Compound  Space group  Case  Theory  Remark  Result
c-BN  -  boron-site silicon paired with interstitial hydrogen, charge +1, spin 1/2, about C3v symmetry  PBEsol on HSE06 geometries  this charge is never the stable one  N↑ − N↓ summed over all B atoms 0.13 electrons; N↑ − N↓ summed over all H atoms 0.43 electrons; N↑ − N↓ summed over all N atoms 0.40 electrons; N↑ − N↓ summed over all Si atoms 0.04 electrons
4H-SiC  P63mc  B on Si's site next to C on Si's site, 4H polytype, charge 0, spin 1/2, on the quasi-cubic site of Si and the quasi-cubic site of Si, about C1 symmetry  PBEsol on HSE06 geometries  -  N↑ − N↓ summed over all B atoms 0.02 electrons; N↑ − N↓ summed over all C atoms 0.89 electrons; N↑ − N↓ summed over all Si atoms 0.09 electrons
α-quartz SiO2  No. 154  silicon-site boron paired with interstitial potassium, charge +1, spin 1/2, about C1 symmetry  HSE06  -  N↑ − N↓ summed over all B atoms 0.00 electrons; N↑ − N↓ summed over all K atoms 0.00 electrons; N↑ − N↓ summed over all O atoms 1.01 electrons; N↑ − N↓ summed over all Si atoms -0.01 electrons